First-principles data

Crystal, Space group, System, Theory, Nearest Cl–Ti separation [angstrom], Distance from Cl to the nearest ideal Ti lattice site (vacant) [angstrom]
Ti5Si3, No. 193, "Cl bound to the Ti vacancy, energetically preferred Ti site, 5 Ti in the coordination shell of Cl", DFT-r2SCAN, 2.39, 2.12